First-principles data

HSE06 gives NdSBr (space group P2<sub>1</sub>/c) (remark: 4f levels left out) a computed E<sub>g</sub> of 3.49 eV. r2SCAN gives TcAl<sub>2</sub> (space group P-1) a computed E<sub>g</sub> of 0.00 eV. HSE06 predicts that KSc<sub>2</sub>PS<sub>2</sub> (space group R-3m) has a computed E<sub>g</sub> of 1.10 eV. r2SCAN predicts that (H<sub>3</sub>O)Na<sub>3</sub>(SO<sub>4</sub>)<sub>2</sub>·H<sub>2</sub>O (space group P1) has a computed E<sub>g</sub> of 5.79 eV. G0W0 with spin-orbit coupling gives Cs2AuBr (space group Fm-3m) a computed E<sub>g</sub> of 5.07 eV. GW (G₀W₀@r²SCAN) gives KSrCl<sub>3</sub> (space group Cmcm) a computed E<sub>g</sub> of 8.51 eV. r²SCAN+rVV10 gives ScU<sub>3</sub>Sb<sub>2</sub>Te<sub>3</sub> (space group P6<sub>3</sub>/mcm) a computed E<sub>g</sub> of 0.00 eV. HSE06 gives CaMoN<sub>2</sub> (space group P6<sub>3</sub>/mmc) a computed E<sub>g</sub> of 0.47 eV.